Computed values

PBEsol ΔSCF on r2SCAN+rVV10 geometries gives a surface Zr atom (bonded to 6 O, and to Cl of the adsorbate; 1.6 Å below the adsorbate-free surface's top heavy atom; one of 2 alike) beside the adsorbed product of the step O-H* + SiCl4 → O-SiCl3* + HCl on ZrO2(-111) (monoclinic, hydroxylated, bridging OH at 4.5 nm⁻²) (coverage 0.75 per nm²) (remark: its lab check passed, but had no case like this; the product may have lower forms; less sure for a transition metal in a compound) a Zr 3d5/2 relative binding energy (substrate line set to zero) of -0.01 eV.